Simulation summary

At the r2SCAN + spin-orbit coupling level, Cu2Mo3Se4 (P-1) (r2SCAN-relaxed structure, a < b < c) shows a ρλ (constant λ, from direction-averaged σ) of 80.5 ×10⁻¹⁶ Ω m². According to transition-state theory on rev-vdW-DF2//r2SCAN+rVV10, the reaction Hf(NMe2)4 → C8H23HfN4* + H* (by C-H scission; Hf(NMe2)4 = tetrakis(dimethylamido)hafnium) at a full inhibitor layer of p-toluidine (bound by toluidine → C7H8N* + ½ H2; 2.0 per nm²), less one molecule per cell, on clean W(110) (surface cell area 1.48 nm², p = 10 Pa) (remark: not checked against measurements; assumes that the H is carried off; with estimated vibrations) has a log10 of the site-normalized net reaction rate in s⁻¹ at 150 °C, with competing channels neglected of -0.7, a log10 of the site-normalized net reaction rate in s⁻¹ at 250 °C, with competing channels neglected of -1.8 and a log10 of the site-normalized net reaction rate in s⁻¹ at 350 °C, with competing channels neglected of -2.6. At the PBE0-D3(BJ) level, the gas-phase reaction Sc(iPr-fmd)3 → Sc(iPr-fmd)2 + iPr-fmd (iPr-fmd: N,N'-diisopropylformamidinato) shows an initial-state Sc-N bond length for the ligand that is lost of 2.201 angstrom, an overall Wiberg-Mayer bond order between the leaving ligand and the rest of the complex of 0.84, a total Bader charge of the departing ligand in the reactant complex of -0.70 e and an electronic dissociation energy with fragments kept at their geometries in the reactant of 519 kJ mol⁻¹. According to ωB97X-D3(BJ), gaseous CoMe(CO)2⁺ (doublet, cation of: dicarbonyl(methyl)cobalt) (remark: a ground state's spin is unsure) has a lowest Hirshfeld ligand spin population ρs(CO) of -0.03 and a maximum Hirshfeld spin population on a single CO ligand of 0.00. According to DFT (r2SCAN), C (Fd-3m) ([111] tensile test under a steady hydrostatic tensile preload of 2 GPa, otherwise free to deform, stress and strain zeroed after preloading) has a relative change in volume ΔV/V0 under 1% tensile strain of 0.9 %, a relative change in volume ΔV/V0 under 2.5% tensile strain of 2.3 %, a relative change in volume ΔV/V0 under 5% tensile strain of 4.6 %, a relative change in volume ΔV/V0 under 7.5% tensile strain of 6.9 %, a relative change in volume ΔV/V0 under 10% tensile strain of 9.3 % and a relative change in volume ΔV/V0 under 12.5% tensile strain of 11.5 %. At the DFT (r2SCAN) level, GaAs:Ge (F-43m, [Ge] = 1.4×10²¹ cm⁻³, 6.25% of the As sublattice) (neutral dopants on a regular lattice, r2SCAN cell of the dopant-free crystal) (remark: the same calculation in HSE06 missed its lab check) shows a relative spin-orbit correction to the hole conductivity mass (host bands held rigid, equal hole density) of 17 %. At the DFT (r2SCAN) level, a Zn atom (bonded to 4 O; 3.22 Å from the defect) at an O vacancy (charge +2; the missing O was bonded to 2 In and 1 Zn; nearest metals Zn at 2.2 Å, In at 2.3 Å, In at 2.7 Å, Zn at 3.2 Å and In at 3.3 Å) in amorphous In-Ga-Zn oxide (In:Ga:Zn = 5:1:3) (remark: not checked against measurements; a learned potential made the glass; without the cell's charged background, about 0.2 eV higher per unit of positive charge; with the core hole its sign may differ) shows a ΔEB(Zn 1s, initial state) with respect to the pristine-film Zn average of 0.12 eV and an initial-state ΔBE(Zn 1s) vs. the same atom without the defect of -0.07 eV. At the r2SCAN+rVV10 level, initially bare bixbyite In2O3(111), after replacing 5.1 O per nm² by S (cell area 1.78 nm²) (remark: from a provisional projection) shows a baseline mean ICOHP per surviving In–O back bond, prior to modification, surface In that goes on to bond 2 added S of -3.26 eV and a back-bond strength as mean ICOHP after modification, intact In–O bonds of surface In bonded to 2 added S of -3.40 eV. At the transition-state theory on optB88-vdW//r2SCAN+rVV10 level, the reaction BuPO3H2 → O2P(OH)Bu* + H* (by O-H scission; BuPO3H2 = butylphosphonic acid) on clean Pt(111) (surface cell area 1.07 nm², p = 10 Pa) (remark: r2SCAN+rVV10 missed its lab check on sticking probabilities; its electronic state is in doubt) shows an Arrhenius Ea of the reaction from the adsorbed state at 250 °C of 0.58 eV, a log10 of the surface reaction rate constant relative to the adsorbed state, k in s⁻¹, T = 250 °C of 7.2, a base-10 logarithm of the reverse rate coefficient in s⁻¹ at 250 °C of 9.0 and a lg of the reactive collision probability at the surface at 250 °C of 0.0. According to DFT (r2SCAN), a free-standing 0.71 nm thick (110) film of Al (Fm-3m) (5 atomic layers) has a Fermi-level DOS per atom of 0.302 states/(eV atom). According to RPBE, In in hcp Ru at the symmetric tilt grain boundary with boundary plane (10-12) and rotation axis [1-210] (0.69 nm² per solute atom) (remark: only its sign in r2SCAN was checked against measurements) has a Rice-Wang change in work of separation per solute atom, solute at its most stable site on either fracture surface (negative if embrittling) of -2.08 eV. At the optB88-vdW//rev-vdW-DF2 level, an adlayer of IrCp on Si-terminated IrSi(011) (axes b < a < c) (A = 1.57 nm²) (remark: not checked against measurements) shows an E_form per adsorbate (mean, 0.6 nm⁻², reference states Ir(s), CH4(g), H2(g)) of 4.86 eV, an E_form per adsorbate (mean, 1.3 nm⁻², reference states Ir(s), CH4(g), H2(g)) of 4.83 eV, an E_form per adsorbate (mean, 1.9 nm⁻², reference states Ir(s), CH4(g), H2(g)) of 4.78 eV, an E_form per adsorbate (mean, 2.5 nm⁻², reference states Ir(s), CH4(g), H2(g)) of 4.72 eV, an E_form per adsorbate (mean, 3.2 nm⁻², reference states Ir(s), CH4(g), H2(g)) of 5.05 eV and an E_form per adsorbate (mean, 3.8 nm⁻², reference states Ir(s), CH4(g), H2(g)) of 5.39 eV.